gas-phase insertion MoHCp(CO)3 + SiH2 → Mo(SiH3)Cp(CO)3 by transition-state theory with Eckart tunneling on PW6B95-D3(BJ)//ωB97X-D3(BJ) (remark: the same calculation in ωB97M-V missed its lab check on rates; a lower saddle may exist; one step's saddle wasn't found in DFT; overstated, as the saddle lies below the reactants; may be far slower at low pressure) => log10 k_HPL at 100 °C (k in cm³/molecule/s) -9.4, log10 k_HPL at 200 °C (k in cm³/molecule/s) -9.3, log10 k_HPL at 300 °C (k in cm³/molecule/s) -9.3, log10 k_HPL at 400 °C (k in cm³/molecule/s) -9.3
the gas-phase protolysis Ga(C2H5)2I + HI → Ga(C2H5)I2 + C2H6 by transition-state theory with Eckart tunneling on ωB97M-V//ωB97X-D3(BJ) (remark: this method missed its lab check on rates) => log10 k_HPL at 100 °C (k in cm³/molecule/s) -18.6, log10 k_HPL at 200 °C (k in cm³/molecule/s) -17.6, log10 k_HPL at 300 °C (k in cm³/molecule/s) -16.9, log10 k_HPL at 400 °C (k in cm³/molecule/s) -16.3
reaction Ru(chd)(CO)3* → Ru(cyclo[CH2CHCHCHCHCH])(CO)3* + H* on Al-terminated RuAl(100) precovered with 1.2 chd per nm², 1.61 nm² cell, chd: 1,3-cyclohexadiene by rev-vdW-DF2 (remark: this method missed its lab check on clean surfaces' barriers; it binds differently on the clean surface) => transition-state energy relative to that on the clean surface, both referenced to the gas phase 0.39 eV
a shorted capacitor of polar (Pca21) Hf0.5Zr0.5O2 (001) between Cu(111) electrodes, 8 cation planes thick, ordered alloy, fcc Cu strained to fit the film, abrupt single-domain model, polarization counted from cubic fluorite, polarized from bottom to top, with one O moved from the film's outermost layer into the electrode at the top interface, one per 79 Å², neutral cell, planes counted from the interface that the polarization points away from by r²SCAN+rVV10 (remark: not checked against measurements) => average cation charge from Bader analysis in cation layer 7 2.66 e, average cation charge from Bader analysis in cation layer 8 2.43 e
reaction Ti(CH3)* → Ti* + CH3* on Si/Ti-terminated C54-TiSi2(131) (axes a < b < c) by optB88-vdW//rev-vdW-DF2 (remark: the same calculation in rev-vdW-DF2 missed its lab check) => activation energy from the adsorbed reactant 0.85 eV
ligand-exchange pathway from SiBr4 + In(CH3)3 to SiBr3CH3 + In(CH3)2Br in the gas phase by ωB97M-V//ωB97X-D3(BJ) (remark: not checked against measurements) => enthalpy of reaction at 298 K -116.8 kJ/mol, ΔG_r at 1 bar and 100 °C -117.9 kJ/mol, ΔG_r at 1 bar and 200 °C -118.7 kJ/mol, ΔG_r at 1 bar and 300 °C -119.5 kJ/mol, ΔG_r at 1 bar and 400 °C -120.4 kJ/mol
Si(110)–H surface, band of the bend of SiH bonded to Ge and two Si (2 modes per cell) at the reacting site after the step H* + H* → H2(g) (at two bonded surface atoms (Si-H and Ge-H)), 1.3 nm² cell by PBEsol (remark: not checked against measurements; the product may have lower forms) => IR intensity per cell with the field normal to the surface 0.9 km/mol
H(ads) on Al3Sc(111) with mixed Al–Sc termination and 10.3 Sc(ads) per nm² already present, 1.16 nm² cell by rev-vdW-DF2 (remark: this method missed its lab check on clean surfaces; the program warned about an electronic state) => formation energy referenced to gas-phase H2 -1.05 eV, coverage-induced change in adsorption energy from the clean surface (positive if weaker) -0.62 eV
a Si vacancy near the interface of Al2O3 on 4H-SiC(0001), 3.3 Å into the 4H-SiC from interface 1, the Si face, (0001), of 4H-SiC against Al2O3, at a site bonded to 4 C by TASK (remark: one site in one model; a metastable level in HSE06; the defect moves or rebonds away from this site; the same calculation in HSE06 missed its lab check) => defect level (+1/0) above E_V of 4H-SiC 1.86 eV, defect level (0/-1) above E_V of 4H-SiC 1.15 eV
tetragonal P42/nmc Hf0.5Zr0.5O2, clamped to the polar phase's (011) plane at +1% biaxial strain, in its own lowest orientation, one quasi-random Hf16Zr16O64 cell by r²SCAN (remark: the same calculation in r2SCAN+rVV10 missed its lab check) => energy relative to the polar o-phase (Pca2_1) film 60.6 meV per formula unit
interstitial oxygen near the interface between amorphous Al2O3 and the underlying amorphous In3GaZn2O8, 2.7 Å into the amorphous In3GaZn2O8 from interface 1, bonded to 1 In + 1 O + 1 Zn at charge +1, bonded to 2 Ga + 1 In at charge -2, Fermi level at the VBM of amorphous In3GaZn2O8, against O2 molecules by HSE06 (remark: one site in one model; its depth differs with its charge; not checked against measurements) => defect formation energy in charge state +1 -0.44 eV
the reaction CH3CH(CH3)OH* → CH3C(CH3)OH* + H* on Rh(111) precovered with 1.3 hfac per nm², 1.57 nm² cell, hfac: hexafluoroacetylacetonate by optB88-vdW//rev-vdW-DF2 (remark: the same calculation in rev-vdW-DF2 missed its lab check on clean surfaces' barriers) => activation energy from the adsorbed reactant 1.09 eV
bare Ni(111), ordered monolayer of the carboxylic acid C13H26O2 (R-COOH → RCOO* + ½ H2, R = dodecyl) by BEEF-vdW on rev-vdW-DF2 geometries (remark: not checked against measurements; a small difference, which magnifies errors) => reaction energy ΔE_r per molecule inserted into the monolayer (from 3.85 to 4.81 molecules/nm², negative if downhill) -1.3 eV, reaction energy ΔE_r per molecule inserted into the monolayer (from 4.81 to 5.50 molecules/nm², negative if downhill) 0.0 eV
anatase (TiO2), Mn-for-Ti substitution, charge -1, spin 2, about D2d symmetry, nucleus: Ti with 6 O at 1.92 to 2.02 Å, 3.02 Å from the atom with the most spin, mean of 4 alike by HSE06 => ∫(ρ↑ − ρ↓) dV over the atom's Voronoi cell 0.009 electrons, site-projected net spin of s character (PAW sphere) 0.001 electrons, N_d↑ − N_d↓ in the atom's PAW sphere 0.009 electrons
HNMe2 adsorbed on GaN(0001), with three Cl for every four top Ga atoms, coverage 0.95 per nm², intact by r²SCAN+rVV10 (remark: the slab has an unscreened polarization field) => energy cost of deforming the surface to its adsorbed geometry 0.01 eV, adsorbate distortion energy 0.00 eV, E_int between the deformed adsorbate and surface -0.34 eV, E_ads,nl (nonlocal dispersion part of the adsorption energy) -0.19 eV
SiO2 (amorphous, surface OH: 4.1 nm⁻²), band of the rock of CH3 bonded to C (mixed with the rock of CH3 bonded to N; the higher in wavenumber of 2 such; one mode per cell) at the reacting site before the step O-H* + (O)2Hf(NEtMe)2* → (O)3Hf(NEtMe)* + HNEtMe (earlier: Hf(NEtMe)4 binds at O-H and loses NEtMe as HNEtMe, then the grafted group loses NEtMe as HNEtMe to another O-H), 1.5 nm² cell by r²SCAN+rVV10 (remark: not checked against measurements; one small patch, and a learned potential made the glass) => IR intensity per cell with the field normal to the surface 0.1 km/mol
a rearranged form of bare monoclinic ZrO2(001), after replacing 8.4 O per nm² by 2 F each, 1.07 nm² cell by rev-vdW-DF2//r²SCAN+rVV10 (remark: a rebuilt layer, which a real surface needn't reach) => vacuum potential energy step change from the unmodified surface, relative to the deep-slab potential 1.29 eV
B on C's site with added H near the interface of SiO2 on 4H-SiC(11-20), 2.2 Å into the 4H-SiC from interface 1 by HSE06 (remark: one site in one model; this method missed its lab check) => A_iso(11B) of the atom with the highest spin population, q = +1 19.4 MHz
InGaZnO4 (space group P2/m, monoclinic), Mg–Li complex (Mg_Zn–Li_Zn), Ga and Zn ordered in rows, charge 0, spin 1/2, about C1 symmetry by r²SCAN on HSE06 geometries => sum of Ga atomic spin populations -0.02 electrons, sum of In atomic spin populations 0.00 electrons, sum of Li atomic spin populations -0.01 electrons, sum of Mg atomic spin populations 0.00 electrons, sum of O atomic spin populations 1.01 electrons, sum of Zn atomic spin populations 0.01 electrons
substitutional B at the Ti site 5.1 Å below the Si/Ti-terminated TiSi(210) surface, axes b < c < a, B relaxes off the site by r²SCAN+rVV10 on rescaled rev-vdW-DF2 geometries (remark: the same calculation in rev-vdW-DF2 missed its lab check on pure metals) => E_form(B_Ti) with respect to BH3(g) − 3/2 H2(g) and solid Ti 3.07 eV
rutile SnO2 (space group P42/mnm, tetragonal), Pd-for-Sn substitution, net spin 1 μB at charge +1 and 0 μB at charge 0 by HSE06 + one-dimensional multiphonon theory (remark: other routes probably dominate; depends on where the coupling is taken; such values missed their lab check badly, and real capture can be far faster) => electron capture cross section by direct multiphonon emission at 300 K for the defect in charge state +1 5.4e-23 cm², electron capture cross section by direct multiphonon emission at 150 K for the defect in charge state +1 4.2e-24 cm², electron capture cross section by direct multiphonon emission at 450 K for the defect in charge state +1 6.3e-22 cm², C_n (300 K, direct multiphonon capture, defect charge q = +1 before capture) 1.3e-15 cm³/s, local Arrhenius activation energy of the electron-capture cross-section σ_n at about 300 K, trap charge +1 before capture 0.14 eV, σ_p (direct multiphonon, 300 K, q = 0) 1e-18 cm²
isolated Pd adatom at the B-type step (triangular microfacet) on Ti(0001) by r²SCAN+rVV10 (remark: this method missed its lab check on metal adatoms) => E_ads at the step foot (vs. free atom, negative = bound) -5.541 eV
added chlorine atom in amorphous Ta75Si25, in one cell, at the most stable site, with nearby atoms Ta 2.41, Ta 2.42, Ta 2.45, Ta 2.54, Ta 2.57, Si 2.74, Si 2.75 Å away, without zero-point energy by PBEsol on rescaled r²SCAN geometries (remark: not checked against measurements; a most stable site has a host atom moved to another place, and a lower one may have been missed; a learned potential made the glass) => solution energy per atom at the most stable site relative to Cl2 gas 0.36 eV
P21/c Hf0.5Zr0.5O2 with 12.5% of the cations replaced by Sc and 6.25% by Mo, stress-free, one quasi-random Hf13Zr13Sc4Mo2O64 cell by PBEsol => average clamped static dielectric constant 21.1, minimum principal static dielectric constant (clamped, constant strain) 16.9, intermediate principal low-frequency dielectric constant at constant strain, ionic plus electronic 21.9, greatest principal value of the static relative permittivity tensor at zero strain change 24.4
a-GaZnO (Ga:Zn = 5:1), O atom (neighbours Ga at 1.87 Å (which has 5 O), Ga at 1.95 Å (6 O), Ga at 1.98 Å (5 O), Ga at 2.34 Å (4 O); 3.74 Å from the defect) at an O vacancy (charge 0; the missing O was bonded to 3 Ga; nearest metals Ga at 1.5 Å, Ga at 1.6 Å, Ga at 2.2 Å, Ga at 3.1 Å and Zn at 3.5 Å) by r²SCAN ΔSCF (remark: not checked against measurements; a learned potential made the glass) => O 1s BE shift vs. mean O BE of the defect-free film -0.19 eV
monoclinic HfO2 (space group P21/c, monoclinic), Sr–F complex (Sr_Hf–F_O), charge 0, spin 1/2, on the O site with 3 Hf at a mean 2.08 Å, about C1 symmetry, nucleus: Hf with 7 O at 1.97 to 2.32 Å, 2.1 Å from the atom with the most spin by HSE06 (remark: this charge is never the stable one; the isotropic part lacks core polarization) => ¹⁷⁷Hf HFC principal value A_ii (lowest in magnitude) -21.3 MHz, intermediate-magnitude principal value of the ¹⁷⁷Hf hyperfine tensor -23.4 MHz, principal component of A(¹⁷⁷Hf) with the largest absolute value -25.6 MHz
La2Si2O7 (amorphous), reaction La-O + HCl → La-Cl + H-O of one molecule with one La-O bond, at one 2.51 Å bond picked as typical, with the attacked La bonded to 7 O, and the leaving O to 1 Si and 2 La at angles of 97° and 136° to the bond by PBE0-D3(BJ) on r²SCAN+rVV10 geometries (remark: the same calculation in r2SCAN+rVV10 missed its lab check on reaction energies; a learned potential made the glass; other bonds change too; the search is unsure in glasses with a metal; the molecule falls apart with no barrier; the attacked bond doesn't fully break; includes a lasting rearrangement of the glass) => energy of reaction from the separated gas molecule and glass, negative when energetically favored 0.02 eV
fifth transition state in the aqueous oxidation of the Si-Si bond of SiF3-SiF3 (a cluster model of silicon) by peracetic acid, 3 further explicit waters, etchant at 1 mol/L, multistep oxidation; at this point: 2 Si-O bonds form, Si-Si breaks and O-O breaks by ωB97M-V/SMD//B3LYP-D4 => bond order (Wiberg) of the Si–Si linkage to the departing fragment 0.58, IAO-derived charge of the silicon center 1.54 e, IAO partial charge of the leaving silicon atom 1.76 e, Wiberg index of the developing Si···O bond 0.21
a-InGaO (In:Ga = 1:5), In atom (bonded to 5 O; to 6 O without the defect; 3.22 Å from the defect) at interstitial H (charge +1; as a hydroxyl; nearest metals Ga at 2.4 Å, Ga at 2.5 Å, Ga at 2.9 Å, In at 3.0 Å and Ga at 3.1 Å) by r²SCAN (remark: such values missed their lab check, which had only other elements; a learned potential made the glass; includes a lasting rearrangement of the glass) => ¹¹⁵In quadrupolar coupling constant C_Q 317 MHz, EFG asymmetry parameter η 0.25
rutile GeO2 (space group P42/mnm), Hg on Ge's site, charge -1, spin 1/2, about D2h symmetry, nucleus: Ge with 6 O at 1.78 to 1.93 Å, 3.5 Å from the atom with the most spin, mean of 4 alike by PBEsol on HSE06 geometries (remark: the isotropic part lacks core polarization) => ⁷³Ge isotropic HF parameter a 1.39 MHz, ⁷³Ge anisotropic hf coupling A_aniso (A∥ = A_iso + 2A_aniso) -0.04 MHz
product complex (PC) for the silylation RhCl3(g) + Si2Cl6(g) → Rh(SiCl3)Cl2(g) + SiCl4(g), singlet by r²SCAN-D4//ωB97X-D3(BJ) (remark: not checked against measurements; a ground state's spin is unsure) => enthalpy relative to the separated reactants at 298 K -239.7 kJ/mol
single Br atom on pristine freestanding graphene by transition-state theory on r²SCAN+rVV10 (remark: not checked against measurements; bonds of the sheet break open; the atom probably desorbs more easily than it passes; rough, by a factor of ten or more; no tunnelling) => log_10[k(25 °C)/s⁻¹] for crossing the sheet-penetration barrier from the site where it lands -241.9, log10 k₀ (s⁻¹) for barrier crossing through the sheet from the landing site at 25 °C 11.1, log_10[k(400 °C)/s⁻¹] for crossing the sheet-penetration barrier from the site where it lands -100.9, log10 k₀ (s⁻¹) for barrier crossing through the sheet from the landing site at 400 °C 11.2